DFT results

formula  space group  system  theory  remark  density of states within about 0.2 eV of the Fermi level [states/eV per atom]
Nb3Ru  Cmcm, no. 63  (001) facet, 4.5 Å film  MS-B86bl  -  1.255
MgScZnIn  F-43m, no. 216  (110) facet, 21.6 Å film  HSE06  doubtful  0.328